crystal, case, method, remark, quadrupole coupling C_Q of ⁶⁷Zn [MHz]
InGaZnO₄ (amorphous), "Zn atom (bonded to 5 O; 3.22 Å from the defect) at interstitial H (charge -1; as H on metal; nearest metals In at 2.1 Å, In at 2.1 Å, Zn at 2.7 Å, Ga at 2.7 Å and In at 2.7 Å)", HSE06 on r2SCAN geometries, such values missed their lab check; a learned potential made the glass; usually not the lowest form at this charge, 17.1